Computed values

c-BAs, N atom occupying an As lattice site, electrically neutral; GGA-PBEsol; on-site force constant of N (in any direction) 16.6 eV/Å²
Cl⁺ elimination from RhCl3⁺ in vacuum to yield RhCl2; ωB97M-V//ωB97X-D3(BJ) (remark: not checked against measurements; a ground state's spin is unsure); dissociation energy at 0 K 4.62 eV
gas-phase ion-pair formation e⁻ + SiF3(NEtMe) → SiF3⁻ + NEtMe⁺ (rearranged) + e⁻; PBE0-D3(BJ)//ωB97X-D3(BJ) (remark: not checked against measurements); thermochemical threshold energy at 0 K 7.28 eV
silicon (100) surface, initially bare with p(2×2) buckled dimers, with 3.4 × 10¹⁴ F atoms/cm² adsorbed, removal of one surface atom as SiF(g), 1.18 nm² surface cell; HSE06//r²SCAN+rVV10 (remark: not checked against measurements; an upper bound); removal energy (at the easiest site found, with any ligands taken from the surface) 6.00 eV
clean Ru(0001), reaction [C4H9S]* + MoCl5 → Cl* + [C4H9S]MoCl4 at a full inhibitor layer of butanethiol (bound by BuSH → C4H9S* + ½ H2; 5.7 per nm²), less one molecule per cell,, supercell area 1.57 nm², p_gas = 10 Pa; transition-state theory on optB88-vdW//r²SCAN+rVV10 (remark: not checked against measurements; from a constrained structure, not a true saddle; the adsorbed precursor is ionized, so this holds only at about one per cell; the separated products may be too high; the top may be a constrained point on the way into the layer; with estimated vibrations); log10 of the net rate per site in s⁻¹, ignoring competing reactions (250 °C) -6.8; log10 of the net rate per site in s⁻¹, ignoring competing reactions (400 °C) -1.2; log10 of the net rate per site in s⁻¹, ignoring competing reactions (550 °C) 0.7
gas-phase dissociation Mo(MeCp)⁺ → Mo⁺ + MeCp; ωB97M-V//ωB97X-D3(BJ) (remark: not checked against measurements); dissociation energy at 0 K 3.61 eV
N_O defect in a-In-Ga-Zn-O with a cation ratio of In:Ga:Zn = 1:3:2, site: O, original coordination: 2 Ga (1.82, 1.83 Å) + 1 Zn (1.99 Å), Fermi level: CBM, reference states: ½N2 and ½O2; r²SCAN (remark: a learned potential made the glass; not checked against measurements, and a related check on crystals missed; one site in one model); formation energy (charge +1) 5.81 eV; formation energy (charge -1) 3.78 eV
neutral C atom interacting with a neutral Rh atom in vacuum, most stable electronic state found, E = 0 for the dissociated atoms; scalar-relativistic Hartree-Fock (remark: not checked against measurements); interaction energy (0.15 Å apart) 8898.9 eV; interaction energy (0.2 Å apart) 5258.6 eV; interaction energy (0.25 Å apart) 3327.7 eV; interaction energy (0.3 Å apart) 2180.5 eV; interaction energy (0.35 Å apart) 1479.6 eV; interaction energy (0.4 Å apart) 1039.7 eV
vapor-phase oxidative addition (OA) step Ir(CH2CHCH2)(CO)3 + SiH2Cl2 → Ir(CH2CHCH2)(SiH2Cl)Cl(CO)3; PW6B95-D3(BJ)//ωB97X-D3(BJ) (remark: the same calculation in ωB97M-V missed its lab check on activation energies); activation enthalpy at 298 K (from separated reactants, singlet path) 110.6 kJ/mol
the aqueous cleavage of the Ge-Si bond of Ge(SiH3)(OH)2-SiH3 (a cluster model of SiGe) by H2F3⁻, 3 further explicit waters, etchant at 1 mol/L, an alternative to the lowest path found, associative path; LC-ωPBE-D3(BJ)/SMD//B3LYP-D4 (remark: this method missed its lab check; ωB97M-V's barriers for Ge and SiGe are far above those from measured etch rates); Gibbs energy barrier at 25 °C (largest rise from the reactants or any minimum reached first) 159.4 kJ/mol
the reaction cyclo[C(CH2CH3)(SiH)CHCHCHCH]* → (EtCp)* + SiH* on Si-terminated CoSi2(111); harmonic transition-state theory on optB88-vdW//rev-vdW-DF2 (remark: the same calculation in rev-vdW-DF2 missed its lab check on barriers; the barrier may be too low, as DFT didn't follow the whole path); log10 of the forward rate constant in s⁻¹ (200 °C) 5.3; log10 of the forward rate constant in s⁻¹ (300 °C) 6.5; log10 of the forward rate constant in s⁻¹ (400 °C) 7.4; log10 of the backward rate constant in s⁻¹ (300 °C, per site at unit coverages) 7.3
clean RuAl(110), C atom (bonded to O and Co, and to 2 Ru and Al of the surface; one of 3 alike) of intact adsorbed dicobalt hexacarbonyl tert-butylacetylene, 1.00 nm⁻² coverage; PBEsol ΔSCF on r²SCAN+rVV10 geometries (remark: not checked against measurements; at best metastable, as a reacted form is lower); core-level C 1s binding-energy shift (relative to C bonded to O and Co in gaseous CCTBA, after adding the adsorbate-free surface's work function) -2.86 eV
bare C54-TiSi2(001), C atom (in C4F3; bonded to F and 2 C) of reacted hexafluorobutadiene (split into C4F3 (on Si and Ti) and 3 × F (on Ti)), coverage 0.64 per nm²; r²SCAN ΔSCF on r²SCAN+rVV10 geometries (remark: its lab check passed, but had no case like this; the thin slab distorts; the surface is metastable, as it has a lower form; other products may be lower); core-level C 1s binding energy (from the Fermi level, calibrated to one measured line) 286.12 eV
indium gallium oxide (amorphous, 3 In per 1 Ga), O atom (neighbours Ga at 1.82 Å (which has 4 O), In at 2.08 Å (5 O), In at 2.13 Å (5 O); 2.39 Å from the defect) at an O vacancy (charge +2; the missing O was bonded to 4 In; nearest metals In at 2.4 Å, In at 2.5 Å, In at 2.6 Å, In at 3.1 Å and In at 3.2 Å), broadened by 1 eV, energy scale aligned to the experimental peak of ZnO; LAK with a full core hole on r²SCAN geometries (remark: not checked against measurements; a learned potential made the glass; includes a lasting rearrangement of the glass); peak cross-section of the O K-edge absorption (1st of 3 peaks) 0.99 Mb; peak cross-section of the O K-edge absorption (2nd of 3 peaks) 0.57 Mb; peak cross-section of the O K-edge absorption (3rd of 3 peaks) 0.54 Mb
2H-MoS2 (space group P63/mmc), O on S's site, 2H polytype, at the measured lattice, charge 0, atom: Mo with 1 O at 2.07 Å and 5 S at 2.39 to 2.41 Å, 2.1 Å from the defect; HSE06 ΔSCF on r²SCAN geometries (remark: such values missed their lab check, which had only other elements); core-level Mo 3d binding-energy shift (relative to the perfect crystal) 0.26 eV
six-coordinate site of α-AlF3(01-12), ligand transfer F* + Al(CH3)3 → CH3* + AlF(CH3)2, which hands CH3 to a top Al atom (originally bonded to 6 F), 1.92 nm² surface cell; transition-state theory on rev-vdW-DF2//r²SCAN+rVV10 (remark: r2SCAN+rVV10 missed its lab check on barriers; a higher saddle may lie on the way; a lower path may exist; much of the barrier may be the way back from a partly reacted state; the products lie above the transition state; the saddle may be that of another motion); log10 of the rate of crossing the barrier in s⁻¹ (from the gas at 1 Torr, per free site, 250 °C) -0.5; log10 of the rate of crossing the barrier in s⁻¹ (from the gas at 1 Torr, per free site, 350 °C) -0.4; log10 of the rate constant of crossing the barrier in s⁻¹ (from the adsorbed state, 150 °C) -3.8; log10 of the rate constant of crossing the barrier in s⁻¹ (from the adsorbed state, 250 °C) -0.4; log10 of the rate constant of crossing the barrier in s⁻¹ (from the adsorbed state, 350 °C) 1.9
amorphous-phase InGaZnO4, Ga atom (bonded to 5 O; 3.02 Å from the defect) at interstitial H (charge +1; as a hydroxyl; nearest metals In at 2.6 Å, In at 2.7 Å, Ga at 3.0 Å, Ga at 3.0 Å and Zn at 3.4 Å); r²SCAN (remark: such values missed their lab check; a learned potential made the glass); quadrupole coupling C_Q of ⁷¹Ga 13.2 MHz; field-gradient asymmetry η 0.71
gas-phase reaction Ti(NEt2)4 + H2S → Ti(NEt2)3(SH) + HNEt2; ωB97M(2)//PBE0-D3(BJ) (remark: not checked against measurements); reaction enthalpy at 298 K -53.0 kJ/mol
tetragonal P42/nmc HfO2 with Be substituting 3.12% of the cation sites and charge-compensating vacancies on 1.56% of the O sites, on a (001) polar-phase template at 0% epitaxial strain, in its own energetically favored orientation, one Hf31BeO63 quasirandom configuration; r²SCAN+rVV10 (remark: the tetragonal cell is distorted, and is tetragonal only on average); effective coordination number of Be 3.8; mean bond length of Be 1.659 Å; effective coordination number of Hf 6.4; mean bond length of Hf 2.125 Å; effective coordination number of O 3.2; mean bond length of O 2.101 Å
clean TiN(100), reaction phenol → C6H5O* + H* (by C-H scission, on the surface's metal atoms), 1.16 nm² supercell; RPBE//r²SCAN+rVV10 (remark: not checked against measurements); reaction energy (from the separated reactants to the adsorbed products, with the surface annealed) 0.92 eV
gas-phase OH⁺ formation via e⁻ + AlF(OH)2 → AlF(OH) + OH⁺ + 2e⁻; ωB97M-V//ωB97X-D3(BJ) (remark: not checked against measurements); thermochemical threshold energy at 0 K 18.50 eV
abstraction TS for RuCl4(g) + SiH3(g) → RuCl3(g) + SiH3Cl(g), quartet path; ωB97X-D3(BJ); magnitude of the imaginary frequency 92 cm-1; Ru-Si distance (additional bond between the two reactants) 2.50 Å; Ru-Si Mayer bond order (additional bond between the two reactants) 0.64; total Hirshfeld charge on the first reactant's atoms -0.11 e; net spin population on the first reactant's atoms 3.03
the gas-phase dissociative electron attachment e⁻ + MoH4 → MoH3 + H⁻; r²SCAN-D4//ωB97X-D3(BJ) (remark: not checked against measurements); thermochemical threshold energy at 0 K 1.81 eV
reaction Ni(CH2CHCH2)(Cp)* → Ni(cyclo[CCHCHCHCH])(CH2CHCH2)* + H* on Al/Ni-terminated NiAl(110); r²SCAN+rVV10//rev-vdW-DF2 (remark: the same calculation in rev-vdW-DF2 missed its lab check); activation barrier from the adsorbed reactant 0.69 eV; energy of the transition state relative to the gas-phase reactant 0.02 eV
aqueous conversion of [Cu(C3H5O3)(H2O)4]⁺ (octahedral, doublet, ligand bound by 1 alcohol OH and 1 carboxyl O, protonated at coordinated alcohol O) to [Cu(C3H5O3)(H2O)3]⁺ (square pyramidal, doublet, ligand bound by 1 alcohol OH and 1 carboxyl O, protonated at coordinated alcohol O), balanced by liquid water; ligand, in any protonation state: L-lactate; PBE0-D3(BJ)/SMD//B3LYP-D4 with no outer waters (remark: not checked against measurements); standard Gibbs energy change at 25 °C -1.9 kJ/mol
In-Ga-Zn oxide (amorphous, 4:1:1 metal atomic ratio), O atom (neighbours Zn at 2.08 Å (which has 4 O), In at 2.09 Å (6 O), In at 2.11 Å (5 O), In at 2.21 Å (6 O)), no defects, quench #3; HSE06 ΔSCF on r²SCAN geometries (remark: not checked against measurements; a learned potential made the glass); core-level O 1s binding-energy shift (relative to its element's mean in the defect-free film) 0.15 eV
dangling bond on a Si atom with two Si-Ge bonds and one Si-O bond near the interface of a HfO2/SiO2 gate stack on Si0.75Ge0.25(001) pseudomorphically strained to Si, 0.4 Å into the Si0.75Ge0.25 from interface 4, the lower (001) face of Si0.75Ge0.25 against SiO2, total charge +1, reaction: Si-H → bare Si + H in a nearby bond; r²SCAN + transition-state theory with a kT/h prefactor (remark: one path at one site in one model; the bonds that change differ from those named; the same calculation in HSE06 missed its lab check); log10 of the zero-point-corrected reverse rate per second (at 125 °C) 0.3; log10 of the zero-point-corrected reverse rate per second (at 400 °C) 5.7
MoS2(bottom)/WS2(middle)/MoS2(top) trilayer in AbA CaC AbA registry, sites labeled bottom to top, uppercase for anions and lowercase for cations, strained to the same lattice parameter; optB86b-vdW (remark: not checked against measurements); valence band maximum relative to the vacuum above -5.514 eV; conduction band minimum relative to the vacuum above -4.372 eV
added nitrogen atom in amorphous Ti42Si8N50, in one cell, at the highest saddle of the easiest endless path, with nearby atoms Ti 1.89, Ti 1.99, Si 2.21 Å away, without zero-point energy; PBEsol on rescaled r²SCAN geometries (remark: not checked against measurements; exchange with the host's own atoms wasn't searched, and may be easier; for H in metallic glasses such barriers are mostly above the measured ones; a learned potential made the glass); activation energy of permeation (per atom, from N2 gas) 1.15 eV
amorphous Al2O3 with 7.2 OH per 100 Å² of surface, reaction O-H* + B2H6 → O-B2H5* + H2, supercell area 1.11 nm², p_gas = 10 Pa; transition-state theory on HSE06-D3(BJ)//r²SCAN+rVV10 (remark: r2SCAN+rVV10 missed its lab check on sticking probabilities; a higher saddle may lie on the way; includes a surface proton's move; one patch of a glass that a learned potential made; other bonds change too; the slab has a lower form); log10 of the net rate per site in s⁻¹, ignoring competing reactions (150 °C) -2.5; log10 of the net rate per site in s⁻¹, ignoring competing reactions (250 °C) -1.9; log10 of the net rate per site in s⁻¹, ignoring competing reactions (350 °C) -1.4; log10 of the net rate per site in s⁻¹, ignoring competing reactions (450 °C) -1.0
In-Ga-Zn oxide (amorphous, 1:1:4 metal atomic ratio), O atom (bonded to 1 Ga and 2 Zn; 3.50 Å from the defect) at an O vacancy (charge +2; the missing O was bonded to 1 In and 3 Zn; nearest metals Zn at 1.9 Å, Zn at 2.1 Å, In at 2.2 Å, Zn at 2.5 Å and Zn at 3.6 Å); HSE06 on r²SCAN geometries (remark: such values missed their lab check; a learned potential made the glass); quadrupole coupling C_Q of ¹⁷O 4.62 MHz
In-Ga-Zn oxide (amorphous, 5:1:6 metal atomic ratio), Zn atom (bonded to 4 O; 3.45 Å from the defect) at an O vacancy holding one H (charge -1; as H on metal; the missing O was bonded to 1 In and 3 Zn; nearest metals Zn at 1.6 Å, Zn at 1.8 Å, In at 2.0 Å, Zn at 2.2 Å and Zn at 3.1 Å); r²SCAN (remark: not checked against measurements; a learned potential made the glass; it may ionize in a larger cell; metals trap two of the electrons, and in HSE06 such forms are almost never as stable as charge +1; without the cell's charged background, about 0.2 eV higher per unit of positive charge; with the core hole its sign may differ); initial-state Zn 1s binding-energy shift (relative to its element's mean in the defect-free film) 0.07 eV; initial-state Zn 1s binding-energy shift (relative to the same atom without the defect) 0.07 eV